Simulation summary

With rev-vdW-DF2, we obtain for Mo(CH3C(CH2)(CH3)N)((CH3)3CN)(N(CH3)2)2 adsorbed on Si-terminated Mo3Si(110) (remark: this method missed its lab check) a formation energy w.r.t. Mo(s) + CH₄(g) + NH₃(g) + H₂(g) of 7.39 eV.

With rev-vdW-DF2, we obtain for CH₃C* → CH₂C* + H* on the Si-terminated C54-TiSi₂(111) surface (remark: this method missed its lab check) an ETS − EIS, with the adsorbed reactant as initial state of 0.64 eV.